Calculated properties

PbAt$_2$ (R$\bar{3}$m), 2D sheet, thickness 1 layer by r2SCAN+rVV10 -> mean nearest-neighbour (NN) spacing 3.313 Å, vertical height h between the lowest and highest atoms 3.948 Å, a 4.608 Å
calcium gallium oxide (Ca$_3$Ga$_2$O$_6$) (I4/mmm), nitrogen substituting for oxygen (2-fold site), 4.17% N doping by DFT (r2SCAN) -> a 3.772 Å, unit-cell parameter c 19.05 Å, average distance from the impurity site to its closest neighbour 1.906 Å, atomic volume change ΔΩ/Ω$_0$ 0.813 %
strontium silver aluminum silicide (SrAgAl$_2$Si) (Imm2), (010)-oriented surface, slab thickness = 6.6 Å by DFT (r2SCAN) -> mean nearest-neighbour (NN) spacing 2.692 Å, extent of the slab's atomic coordinates along the surface normal 4.686 Å, min. internuclear distance 2.494 Å
RbGeVCl$_6$ (P312) by HSEsol (remark: doubtful) -> computed largest gap near E$_F$ 1.553 eV
Ba$_4$GeBr$_4$ (C2/m), neutral germanium on the bromine site (5-fold site), 27-atom simulation cell by TM (remark: doubtful) -> net μ$_{spin}$ per cell 0.000 Bohr magnetons, maximum local spin moment 0.082 Bohr magnetons
iron silicide (Fe$_5$Si) (P4/mmm) by hybrid DFT (HSE06) -> computed energy band gap 0.00 eV
Cu-Sn-Bi compound Cu$_3$Sn$_2$Bi (P6$_3$/mmc) by DFT (PBEsol) -> density of states within about 0.4 eV of the Fermi energy 0.394 states/eV per atom
Pt$_5$S$_2$Se$_3$Te$_5$ (P3m1), antimony substituting for tellurium (site 4 of 5), substitution level 1/15 by HSE06+D3(BJ) -> density of states within about 0.4 eV of the Fermi energy 0.207 states/eV per atom